DFT results

Formula & Case & Theory & Remark & Result \\
\hline
β-Si3N4(0001) with mixed OH/NH termination (6.0 and 6.0 groups per nm², respectively) & reaction O-H* + MoF6 → O-MoF5* + HF, 1.50 nm² cell, gas at 10 Pa & transition-state theory on HSE06-D3(BJ)//r2SCAN+rVV10 & r2SCAN+rVV10 missed its lab check on sticking probabilities; the slab has a lower form & lg(k_rev/s⁻¹), T = 250 °C 3.8; log10 of the reactive sticking coefficient at 250 °C -9.1 \\
unsupported 6-cation-layer (100) slab cleaved from ferroelectric o-HfO2 (Pca21) & polar axis c, 1×2 cell, bare, doped with 1 Si for Hf per 51 Å² cell, dopants in the outermost cation layer & one-shot HSE06 on r2SCAN+rVV10 orbitals and geometries & not checked against measurements; the doped film is only metastable; the k-mesh can miss a band edge & IE (dopant-side face) 8.35 eV; far-side ionization potential (IP) 8.39 eV; E_vac − E_CBM at the surface near the dopants 2.85 eV; EA (far face) 2.89 eV; calculated band gap (counting any surface states) 5.50 eV \\
elementary step Al(iPr-MeAMD)Cl2* → AlCl2* + iPr-MeAMD* over NiAl(110) with mixed Al/Ni termination & iPr-amd: N,N'-diisopropylacetamidinate & RPBE//rev-vdW-DF2 & this method puts whole depositions too far uphill & surface reaction energy ΔE, each adsorbate in its own cell 0.15 eV \\
Mo(110) (clean surface) & MoO2Cl2 adsorbed on a full inhibitor layer of trichloro(propyl)silane (bound by Si(nPr)Cl3 → SiC3H7* + 3 Cl*; 2.0 per nm²), less one molecule per cell,, 1.54 nm² cell, gas at 10 Pa & transition-state theory on optB88-vdW//r2SCAN+rVV10 & not checked against measurements; the inhibitors move aside, over an unknown barrier; the reference layer relaxed to a lower form; with estimated vibrations & common logarithm of the fraction of sites occupied by the intact molecule at equilibrium at 400 °C, disregarding reactions 0.0 \\